Simulation summary

compound & system & method & remark & electron affinity [eV] \\
\hline
ordered Hf$_{0.5}$Zr$_{0.5}$S$_{2}$ & two-dimensional crystal, uniaxially strained by +0.8% along a shortest lattice vector & DFT-LDA & - & 5.5 \\
Ga2In2SeTe5 & sheet & HSE06 hybrid DFT & doubtful & 3.8 \\
GeTe & sheet & SCAN & - & 3.5 \\
BiSbTe$_{3}$ & two-dimensional crystal & HSE06@PBE & doubtful & 4.0 \\
ordered W$_{0.5}$Mo$_{0.5}$Se$_{2}$ & two-dimensional crystal, biaxial strain ε$_{∥}$ = +2% & DFT (PBEsol) & - & 3.9 \\
ordered HfS$_{1.5}$Se$_{0.5}$ & two-dimensional crystal & r2SCAN meta-GGA & - & 5.1 \\
Bi$_{3}$AsSe$_{6}$ & two-dimensional crystal, uniaxially strained by +2.4% along a shortest lattice vector & DFT (PBE) & doubtful & 5.3 \\
SnO$_{2}$ & two-dimensional crystal, uniaxially strained in-plane by +1%, normal to a shortest lattice vector & DFT (PBE) & - & 5.8 \\
WSe2 & sheet & SCAN & - & 3.6 \\
CrBr$_{3}$ & two-dimensional crystal, biaxial strain ε$_{∥}$ = +1.5% & r²SCAN+rVV10 & doubtful & 5.0 \\
MoO$_{2}$ & two-dimensional crystal, biaxial strain ε$_{∥}$ = +4% & r2SCAN meta-GGA & - & 6.4 \\
ordered W$_{0.5}$Mo$_{0.5}$S$_{1.5}$Se$_{0.5}$ & two-dimensional crystal, uniaxially strained in-plane by -1.6%, normal to a shortest lattice vector & PBE0@PBE & doubtful & 3.5 \\